DFT results

Crystal  Symmetry  Functional  Formation energy [eV/atom]
monoclinic PdSbO4  No. 14  r²SCAN  -1.1
α-terbium metaborate  -  r²SCAN  -3.0